MgSiO3, (001) film, about 7 Å thick by HSE06@PBE => electron affinity (EA) 2.99 eV
ilmenite CdSnO3 [R-3], (0001) surface, 10.0 Å film by GGA-PBEsol => electron affinity (EA) 4.82 eV